Simulation summary

wurtzite GaN with Zn on 4.17% of the cation sites and O on 4.17% of the anion sites (stress-free, one quasi-random Ga46Zn2N46O2 cell, single domain) was studied in DFT (LDA) (remark: the same calculation in r2SCAN+rVV10 missed its lab check), where its d33 piezoelectric coefficient equals 2.9 pm/V, its d31 piezoelectric coefficient equals -1.5 pm/V, its d15 piezoelectric coefficient equals -3.5 pm/V and its substrate-clamped piezoelectric response d33,f along c equals 2.08 pm/V.

wurtzite AlN with Zn on 12.5% of the cation sites and Zr on 12.5% of the cation sites (stress-free, one quasi-random Al36Zn6Zr6N48 cell, single domain) was studied in DFT (LDA) (remark: the same calculation in r2SCAN+rVV10 missed its lab check), where its d33 piezoelectric coefficient equals 14.4 pm/V, its d31 piezoelectric coefficient equals -5.5 pm/V, its d15 piezoelectric coefficient equals -3.5 pm/V and its substrate-clamped piezoelectric response d33,f along c equals 9.11 pm/V.

Within hybrid DFT (HSE06), aluminum- and cerium-doped Pca2_1 Hf0.5Zr0.5O2 with the two dopants on 6.25% and 3.12% of the cation sites respectively and 1.56% of the O sites vacant for charge compensation (mechanically free, single Zr15Hf14Al2CeO63 SQS, monodomain, long axis as 1, polarization as 3, sign of P taken from the fluorite reference) (remark: not checked against measurements) is found to have a d33 piezoelectric coefficient of -2.3 pm/V, a d31 piezoelectric coefficient of -3.9 pm/V, a d32 piezoelectric coefficient of -1.9 pm/V, a d15 piezoelectric coefficient of -3.7 pm/V, a d24 piezoelectric coefficient of 8.6 pm/V and a substrate-clamped piezoelectric response d33,f along c of -3.83 pm/V.

Within r2SCAN+rVV10, polar orthorhombic (Pca21) ZrO2 with uncompensated vacancies on 4.69% of the O sites (stress-free, Zr32O61 cell, single domain, axis 1 the long one and 3 along the polarization as counted from fluorite) (remark: not checked against measurements) is found to have a d33 piezoelectric coefficient of -5.8 pm/V, a d31 piezoelectric coefficient of -1.0 pm/V, a d32 piezoelectric coefficient of -2.8 pm/V, a d15 piezoelectric coefficient of -2.4 pm/V, a d24 piezoelectric coefficient of 8.0 pm/V and a substrate-clamped piezoelectric response d33,f along c of -7.17 pm/V.